| compound | system | method | remark | reaction energy of polarization switching, E_final − E_initial, without dopant rearrangement [meV per formula unit] | spontaneous polarisation along c, taken as half the switched charge [μC cm⁻²] |
|---|---|---|---|---|---|
| polar orthorhombic (Pca21) HfO2 with Ca on 3.12% of the cation sites, compensating vacancies on 1.56% of the O sites and uncompensated vacancies on 3.12% of the O sites | stress-free, one quasi-random Hf31CaO61 cell, uniform polarization reversal through the tetragonal structure | r²SCAN | not checked against measurements | 27.4 | 47.2 |
| polar orthorhombic HfO₂ (space group 29) with cation-site In at 6.25% and compensating O vacancies on 1.56% of the O sublattice | film orientation (111), biaxial strain +2%, one Hf₃₀In₂O₆₃ SQS, switching path: uniform, polar ↔ spacer layer swap | PBEsol | not checked against measurements | 4.0 | 45.6 |
| Al,Sc-codoped polar orthorhombic (Pca2_1) Hf₀.₅Zr₀.₅O₂ with Al on 3.12% and Sc on 3.12% of the cation sites and compensating vacancies on 1.56% of the O sites | zero external stress, one special quasi-random Hf₁₅Zr₁₅AlScO₆₃ cell, domain-wall-free switching with interchange of the spacer and polar layers | PBEsol | not checked against measurements | 20.4 | 47.4 |
| polar orthorhombic (Pca21) Hf0.5Zr0.5O2 with Se on 1.56% of the anion sites | stress-free, one quasi-random Hf16Zr16O63Se cell, uniform polarization reversal with the polar and spacer layers swapping roles | LDA | not checked against measurements | 29.7 | 53.4 |
| polar orthorhombic (Pca21) HfO2 with La on 6.25% of the cation sites and compensating vacancies on 1.56% of the O sites, with the dopants filling adjacent cation planes in turn, normal to the polar phase's b axis | stress-free, Hf30La2O63 cell, uniform polarization reversal through the tetragonal structure | LDA | not checked against measurements; the tetragonal structure is distorted | 24.9 | 51.0 |
| Al,Gd-codoped polar orthorhombic (Pca2_1) Hf₀.₅Zr₀.₅O₂ with Al on 3.12% and Gd on 3.12% of the cation sites and compensating vacancies on 1.56% of the O sites | zero external stress, one special quasi-random Hf₁₅Zr₁₅AlGdO₆₃ cell, domain-wall-free switching with interchange of the spacer and polar layers | r²SCAN | not checked against measurements | 21.9 | 44.0 |
| polar orthorhombic ZrO₂ (space group 29) with cation-site Lu at 6.25% and compensating O vacancies on 1.56% of the O sublattice | film orientation (001), biaxial strain +2%, one Zr₃₀Lu₂O₆₃ SQS, switching path: uniform, polar ↔ spacer layer swap | LDA | not checked against measurements | 9.3 | 45.9 |
| polar o-HfO₂ co-doped on the cation sublattice with La (9.38%) and V (9.38%) | zero external stress, single Hf₂₆La₃V₃O₆₄ SQS cell, concerted ferroelectric switching via tetragonal geometry | r2SCAN+rVV10 | not checked against measurements; the polar phase is strongly distorted | 21.5 | 34.3 |
| Hf₀.₂₅Zr₀.₇₅O₂:Ti (Pca2₁, Ti on 3.12% of cation sites) | zero external stress, one special quasi-random Zr₂₄Hf₇TiO₆₄ cell, domain-wall-free switching with interchange of the spacer and polar layers | r²SCAN | not checked against measurements | 0.9 | 50.8 |
| polar o-Hf₀.₅Zr₀.₅O₂ co-doped on the cation sublattice with Ga (3.12%) and P (3.12%) | zero external stress, one special quasi-random Hf₁₅Zr₁₅GaPO₆₄ cell, domain-wall-free switching with interchange of the spacer and polar layers | r2SCAN+rVV10 | not checked against measurements | -9.1 | 44.0 |
| non-centrosymmetric orthorhombic Pca21 HfO₂ co-substituted with N on 3.12% of the anion positions and F on 3.12% of the anion positions | uniform P → −P switching, polar ↔ spacer layer conversion, unstressed Hf₃₂O₆₀N₂F₂ cell | LDA | not checked against measurements | 54.5 | 53.4 |
| polar o-Hf₀.₅Zr₀.₅O₂ co-doped on the cation sublattice with Ca (3.12%) and Ta (6.25%) | zero external stress, one special quasi-random Zr₁₅Hf₁₄Ta₂CaO₆₄ cell, domain-wall-free switching with interchange of the spacer and polar layers | LDA | not checked against measurements | 0.7 | 56.9 |